DFT results

At the r2SCAN meta-GGA level, a sheet of SnSe2 shows an EA of 5.2 eV. At the DFT (PBE) level, a nanosheet of AlIn4GaTe3Se3 (ε_biax = -1.5% in plane) (remark: doubtful) shows an EA of 3.7 eV. At the HSE06@PBE level, a nanosheet of Sb2Se3 shows an EA of 4.3 eV. According to DFT-LDA, a sheet of Al2SeS (on the lattice of Ga2SeS) has an EA of 4.1 eV. According to rSCAN, a nanosheet of Sb2Se2Te (remark: doubtful) has an EA of 4.8 eV. At the DFT-LDA level, a sheet of WMoTe4 shows an EA of 4.0 eV. At the HSE06 hybrid DFT level, a nanosheet of Ga2SeS (remark: doubtful) shows an EA of 3.5 eV. According to optB88-vdW, a nanosheet of CdAs2SnS6 has an EA of 5.0 eV. According to PBE+D3(BJ), a sheet of InSe has an EA of 4.5 eV. At the DFT (PBEsol) level, a nanosheet of Sn2Pb2P2IBr (remark: doubtful) shows an EA of 4.3 eV. According to DFT (PBE), a sheet of SnSSe (remark: doubtful) has an EA of 5.9 eV. According to HSE06 hybrid DFT, a nanosheet of ScFeCl6 (ε_biax = +2% in plane) has an EA of 5.6 eV. According to PBE0@PBE, a nanosheet of AlCl3 (ε_biax = +1% in plane) has an EA of 1.5 eV. At the rev-vdW-DF2 level, a nanosheet of CdZnCl4 shows an EA of 4.1 eV. At the optB86b-vdW level, a nanosheet of WTiMoS6 (ΔL/L0 = +1% along the in-plane direction orthogonal to a shortest lattice vector, other dimensions clamped) shows an EA of 6.0 eV. According to revTPSS, a nanosheet of WMoSe4 has an EA of 3.8 eV. At the HSEsol level, a sheet of GeSe (-2% biaxial strain in its plane) shows an EA of 3.2 eV. At the r2SCAN meta-GGA level, a nanosheet of NbReS3Se (remark: doubtful) shows an EA of 4.7 eV. At the r2SCAN meta-GGA level, a nanosheet of Hf3Zr2S10 (+1% uniaxial strain along the shortest lattice vector) shows an EA of 5.2 eV. According to DFT-LDA, a nanosheet of SnGeTe2 (remark: doubtful) has an EA of 3.5 eV. According to DFT (PBEsol), a nanosheet of HfSnS4 (+4.5% uniaxial strain along the shortest lattice vector) has an EA of 6.2 eV. According to DFT (PBEsol), a nanosheet of BiSb3Se3Te3 (remark: doubtful) has an EA of 4.8 eV. According to DFT (PBEsol), a nanosheet of Y3SbTe6 (remark: doubtful) has an EA of 4.9 eV. According to r2SCAN meta-GGA, a sheet of GeYSbTe4 (remark: doubtful) has an EA of 5.5 eV. At the DFT (PBEsol) level, a nanosheet of BiInSe2Te (remark: doubtful) shows an EA of 4.9 eV. According to HSE03, a nanosheet of Hf3SnSSe7 has an EA of 5.4 eV. According to DFT (PBE), a nanosheet of Bi2SeTe2 has an EA of 4.5 eV. According to DFT-LDA, a sheet of BiSbSe3 (remark: doubtful) has an EA of 5.0 eV. At the r2SCAN meta-GGA level, a nanosheet of Mo2SeTe3 (ΔL/L0 = +1% along the in-plane direction orthogonal to a shortest lattice vector, other dimensions clamped) (remark: doubtful) shows an EA of 3.6 eV. According to DFT (PBE), a nanosheet of ZrSSe has an EA of 5.4 eV. According to HSE06 hybrid DFT, a nanosheet of MoTe2 has an EA of 3.5 eV. At the r2SCAN meta-GGA level, a nanosheet of W2MoS6 shows an EA of 4.0 eV.